Simulation summary

Task: estimate the r²SCAN result for a (10-10)-oriented surface of Sc2ZrN3 (P-3m1) (thickness t = 8.3 Å).
Answer: γ_surf 2.89 J/m2

Q: What does DFT-LDA give for a (100)-oriented surface of Fe2Pt3 (Fdd2) (thickness t = 4.6 Å) (remark: doubtful: it includes the strain energy of another functional's geometry)?
A: The γ_surf is 2.21 J/m2.

Task: estimate the CHGNet 0.3.0 (machine-learned potential) result for a (010)-oriented surface of ferrous pyrophosphate (P21/c) (thickness t = 9.8 Å).
Answer: γ_surf 0.30 J/m2

Task: estimate the PET-OMat-S (machine-learned potential) result for a (100)-oriented surface of CoNbGe2 (P4/nmm) (thickness t = 5.5 Å).
Answer: γ_surf 1.81 J/m2

Q: What does r²SCAN give for the (010) surface of ScInZnSe3 (P21/m) (5.8 Å film)?
A: The γ_surf is 0.50 J/m2.

Q: What does MS-PBEl give for the (001) surface of ScZr2P (Cmcm) (12.5 Å film) (remark: doubtful: it includes the strain energy of another functional's geometry)?
A: The γ_surf is 2.02 J/m2.

Task: estimate the r²SCAN result for a (10-10)-oriented surface of Y6AlTe2 (P-62m) (thickness t = 7.1 Å).
Answer: γ_surf 0.72 J/m2

Q: What does HSE give for the (100) surface of PtGaSi (P4/nmm) (10.2 Å film) (remark: doubtful: it includes the strain energy of another functional's geometry)?
A: The γ_surf is 1.23 J/m2.

Task: estimate the DFT-LDA result for a (101)-oriented surface of Mn2GeSe4 (I-42m) (thickness t = 15.2 Å) (remark: not the ground state; doubtful: it includes the strain energy of another functional's geometry).
Answer: γ_surf 0.46 J/m2

Q: What does SCAN give for a (010)-oriented surface of BeZnS2 (Pmn21) (thickness t = 14.5 Å) (remark: doubtful: it includes the strain energy of another functional's geometry)?
A: The γ_surf is 0.64 J/m2.

Q: What does GGA-PBEsol give for a (110)-oriented surface of CoGaGe (F-43m) (thickness t = 5.9 Å)?
A: The γ_surf is 1.39 J/m2.

Task: estimate the optPBE-vdW result for the (100) surface of Hf2Ni2Zn3 (C2/m) (8.2 Å film) (remark: doubtful: it includes the strain energy of another functional's geometry).
Answer: γ_surf 1.97 J/m2

Q: What does PET-OMat-S (machine-learned potential) give for a (11-20)-oriented surface of K4HgP2 (R-3m) (thickness t = 8.4 Å)?
A: The γ_surf is 0.26 J/m2.

Q: What does HSE give for a (11-20)-oriented surface of CoAg3Cu2 (P3m1) (thickness t = 5.4 Å) (remark: doubtful: it includes the strain energy of another functional's geometry)?
A: The γ_surf is 1.03 J/m2.

Q: What does r²SCAN give for a (11-20)-oriented surface of lithium sulfide (P63/mmc) (thickness t = 3.9 Å)?
A: The γ_surf is 0.46 J/m2.

Task: estimate the GGA-PBEsol result for a (10-11)-oriented surface of PtAg2 (P-3m1) (thickness t = 9.2 Å).
Answer: γ_surf 1.64 J/m2

Task: estimate the HSE result for the (100) surface of MnPd8 (I4/mmm) (8.2 Å film) (remark: doubtful: it includes the strain energy of another functional's geometry).
Answer: γ_surf 1.59 J/m2

Task: estimate the HSE result for a (10-10)-oriented surface of RhIn2 (P-62m) (thickness t = 19.2 Å) (remark: doubtful: it includes the strain energy of another functional's geometry).
Answer: γ_surf 1.02 J/m2

Task: estimate the MACE-MPA-0 (machine-learned potential) result for a (100)-oriented surface of EuCoGe3 (I4mm) (thickness t = 6.4 Å).
Answer: γ_surf 0.92 J/m2

Q: What does GGA-PBEsol give for the (100) surface of ScHfIr2 (I4/mmm) (6.6 Å film)?
A: The γ_surf is 2.02 J/m2.

Task: estimate the GGA-PBEsol result for the (001) surface of KLiCu2Cl4 (I222) (8.0 Å film).
Answer: γ_surf 0.10 J/m2

Task: estimate the GGA-PBEsol result for the (001) surface of scheelite-type CaMoO4 (I41/a) (11.3 Å film).
Answer: γ_surf 0.47 J/m2

Task: estimate the GGA-PBEsol result for a (11-20)-oriented surface of BaNiCu2 (R-3m) (thickness t = 8.3 Å).
Answer: γ_surf 1.05 J/m2

Task: estimate the PET-OMat-S+D3(BJ) (machine-learned potential) result for a (100)-oriented surface of CsRbSb2S4 (C2) (thickness t = 7.9 Å).
Answer: γ_surf 0.23 J/m2

Q: What does GGA-PBEsol give for the (10-10) surface of FrSnAs (P63mc) (11.0 Å film)?
A: The γ_surf is 0.43 J/m2.

Q: What does vdW-DF3-opt2 give for a (110)-oriented surface of BSi2As (I-42d) (thickness t = 9.0 Å) (remark: doubtful: it includes the strain energy of another functional's geometry)?
A: The γ_surf is 1.73 J/m2.

Task: estimate the HISS+SOC result for a (110)-oriented surface of TlCuZrSe3 (Cmcm) (thickness t = 3.7 Å) (remark: doubtful: it includes the strain energy of another functional's geometry).
Answer: γ_surf 0.69 J/m2

Task: estimate the DFT-LDA result for a (111)-oriented surface of Rh3Ga (Pm-3m) (thickness t = 8.8 Å).
Answer: γ_surf 1.89 J/m2

Task: estimate the r²SCAN+D3(BJ)-ATM result for a (010)-oriented surface of Au4CuGa (Cmmm) (thickness t = 21.7 Å).
Answer: γ_surf 1.04 J/m2

Task: estimate the r²SCAN result for a (11-20)-oriented surface of IrCo (P-6m2) (thickness t = 6.6 Å).
Answer: γ_surf 2.72 J/m2

Q: What does HSE give for a (101)-oriented surface of Ru2CuAl3 (P4/mmm) (thickness t = 11.4 Å) (remark: doubtful: it includes the strain energy of another functional's geometry)?
A: The γ_surf is 2.70 J/m2.

Q: What does HISS give for a (110)-oriented surface of Fe4IrAl5 (P4/mmm) (thickness t = 8.2 Å) (remark: doubtful: it includes the strain energy of another functional's geometry)?
A: The γ_surf is 0.97 J/m2.